Computed values

MnPSe3 (manganese phosphorus triselenide) (space group C2/m, no. 12), calculated at 600 K; r2SCAN+rVV10; median speed (heat carriers along the worst direction) 1.6 km/s; median lifetime (heat carriers along the worst direction) 25 ps
BiVO4 (space group Pbcn), at 300 K; r²SCAN; median speed (heat carriers along the worst direction) 1.1 km/s; median lifetime (heat carriers along the worst direction) 0.81 ps
InCrF4 (space group C2/c), at 300 K; r2SCAN+U; median speed (heat carriers along the best direction) 2.0 km/s; median lifetime (heat carriers along the best direction) 0.64 ps
MnHfBr6 (space group P-31c, no. 163), calculated at 300 K; r2SCAN+U+rVV10; median speed (heat carriers along the worst direction) 1.1 km/s; median lifetime (heat carriers along the worst direction) 17 ps
BaAs2O6 (space group P63/mcm), at 300 K; r²SCAN; median speed (heat carriers along the worst direction) 2.1 km/s; median lifetime (heat carriers along the worst direction) 20 ps
PrCd3P3 (space group P6_3/mmc, no. 194), calculated at 300 K; r²SCAN; median speed (heat carriers along the best direction) 1.7 km/s; median lifetime (heat carriers along the best direction) 7.0 ps
WTe2 (tungsten telluride) (space group P-6m2, no. 187), calculated at 300 K; r2SCAN+rVV10; median speed (heat carriers along the best direction) 1.8 km/s; median lifetime (heat carriers along the best direction) 59 ps
Ga5P3Se3 (space group Pmm2), at 300 K; r²SCAN; median speed (heat carriers along the best direction) 1.8 km/s; median lifetime (heat carriers along the best direction) 36 ps
2H-molybdenum diselenide, calculated at 600 K; r2SCAN+rVV10; median speed (heat carriers along the best direction) 2.6 km/s; median lifetime (heat carriers along the best direction) 14 ps
NiPt2Se6 (space group C2/m, no. 12), calculated at 300 K; r2SCAN+rVV10; median speed (heat carriers along the worst direction) 0.90 km/s; median lifetime (heat carriers along the worst direction) 58 ps
ZnB2O4 (space group C2/c), at 300 K; r²SCAN; median speed (heat carriers along the best direction) 3.6 km/s; median lifetime (heat carriers along the best direction) 2.7 ps
SrRu2O6 (space group P-31m), at 600 K; r²SCAN; median speed (heat carriers along the worst direction) 1.6 km/s; median lifetime (heat carriers along the worst direction) 4.7 ps
CsSmMnSe3 (space group Cmcm, no. 63), calculated at 300 K; r2SCAN+rVV10; median speed (heat carriers along the best direction) 1.2 km/s; median lifetime (heat carriers along the best direction) 8.3 ps
Cs2Ni3Se4 (space group Fmmm, no. 69), calculated at 300 K; r2SCAN+rVV10; median speed (heat carriers along the best direction) 1.4 km/s; median lifetime (heat carriers along the best direction) 11 ps
InS (indium monosulfide) (space group P6_3/mmc, no. 194), calculated at 600 K; r2SCAN+rVV10; median speed (heat carriers along the best direction) 1.6 km/s; median lifetime (heat carriers along the best direction) 16 ps
P2S3 (diphosphorus trisulfide) (space group Pmn2_1, no. 31), calculated at 300 K; r2SCAN+rVV10; median speed (heat carriers along the best direction) 2.5 km/s; median lifetime (heat carriers along the best direction) 5.2 ps
BN (boron nitride) (space group P-6m2, no. 187), calculated at 600 K; r2SCAN+rVV10; median speed (heat carriers along the best direction) 9.8 km/s; median lifetime (heat carriers along the best direction) 2.6 ps
Bi2Sn2Te5 (space group P-3m1, no. 164), calculated at 300 K; r2SCAN+rVV10; median speed (heat carriers along the worst direction) 0.72 km/s; median lifetime (heat carriers along the worst direction) 14 ps
BaLaAgTe3 (space group Cmcm, no. 63), calculated at 300 K; r2SCAN+rVV10; median speed (heat carriers along the best direction) 1.4 km/s; median lifetime (heat carriers along the best direction) 8.8 ps
BaSrMnSe3 (space group Pnma, no. 62), calculated at 300 K; r2SCAN+rVV10; median speed (heat carriers along the best direction) 1.4 km/s; median lifetime (heat carriers along the best direction) 6.8 ps
YScS3 (space group Pnma), at 300 K; r²SCAN; median speed (heat carriers along the worst direction) 1.7 km/s; median lifetime (heat carriers along the worst direction) 3.0 ps
TaOBr3 (tantalum(V) oxybromide) (space group C2/m, no. 12), calculated at 300 K; r2SCAN+rVV10; median speed (heat carriers along the worst direction) 1.1 km/s; median lifetime (heat carriers along the worst direction) 9.1 ps
Sr4MgSi2N6 (space group Fddd, no. 70), calculated at 600 K; r²SCAN; median speed (heat carriers along the worst direction) 2.0 km/s; median lifetime (heat carriers along the worst direction) 1.9 ps
CaB4S7 (space group Pmn2_1, no. 31), calculated at 300 K; r²SCAN; median speed (heat carriers along the best direction) 2.2 km/s; median lifetime (heat carriers along the best direction) 2.7 ps
AgIn3P2Se2 (space group P-4m2, no. 115), calculated at 300 K; r2SCAN+rVV10; median speed (heat carriers along the best direction) 1.1 km/s; median lifetime (heat carriers along the best direction) 7.9 ps
Al2Te5 (space group C2/m, no. 12), calculated at 300 K; r2SCAN+rVV10; median speed (heat carriers along the best direction) 1.4 km/s; median lifetime (heat carriers along the best direction) 14 ps
CdCl2-type nickel diiodide, calculated at 600 K; r2SCAN+U+rVV10; median speed (heat carriers along the best direction) 1.5 km/s; median lifetime (heat carriers along the best direction) 5.0 ps
Ba2Cu2HfS5 (space group C2/m), at 300 K; r²SCAN; median speed (heat carriers along the best direction) 1.6 km/s; median lifetime (heat carriers along the best direction) 6.5 ps
Ca2Pt3O8 (space group C2/m), at 300 K; r²SCAN; median speed (heat carriers along the worst direction) 1.7 km/s; median lifetime (heat carriers along the worst direction) 42 ps
Ba2AlGeP (space group P2_1/m, no. 11), calculated at 300 K; r2SCAN+rVV10; median speed (heat carriers along the best direction) 1.5 km/s; median lifetime (heat carriers along the best direction) 10 ps
BaMg2Hf2O7 (space group I4/mmm, no. 139), calculated at 300 K; r²SCAN; median speed (heat carriers along the worst direction) 2.1 km/s; median lifetime (heat carriers along the worst direction) 7.9 ps
CrTi2S6 (space group C2/m, no. 12), calculated at 600 K; r2SCAN+rVV10; median speed (heat carriers along the worst direction) 1.9 km/s; median lifetime (heat carriers along the worst direction) 9.9 ps